orthorhombic Ga5N2As3 (No. 44) was studied in PBEsol, where its volume equals 17.4 Å³/atom.
Within AM05, Au (Im-3m) is found to have a density of states N(E) averaged over approximately EF ± 0.4 eV of 0.275 states/eV per atom.
Within HSE06, orthorhombic Ti-Mo compound TiMo (No. 35) is found to have a calculated band gap of 0.00 eV.
Within PBEsol, Al2PAs (Pmc21) (at 4 GPa) is found to have a calculated band gap of 1.52 eV.